Calculated properties

formula  space group  case  method  remark  result
cubic AlRh  No. 221  antisite disorder, chemical long-range order 0.75 on a scale from 0 for random to 1 for ordered, stationary atoms, mean over directions  PBEsol + Kubo-Greenwood  not checked against measurements  residual resistivity 180 μΩ cm
cubic HfN  No. 225  randomly placed Al atoms on Hf sites, concentration 6% on the hafnium sublattice, 2.9 per 100 sites overall, frozen ions, orientationally averaged  PBEsol + Kubo-Greenwood  not checked against measurements  residual resistivity 11.4 μΩ cm; residual resistivity per defect concentration 4.0 μΩ cm per % of sites
tetragonal WSi2  No. 139  randomly placed P atoms on Si sites, concentration 9% on the silicon sublattice, 5.8 per 100 sites overall, frozen ions, orientationally averaged  PBEsol + Kubo-Greenwood  not checked against measurements; the extrapolation to zero broadening is over 20% unsure; the host has few or slow carriers, so it may be off severalfold  residual resistivity 28.1 μΩ cm; residual resistivity per defect concentration 4.8 μΩ cm per % of sites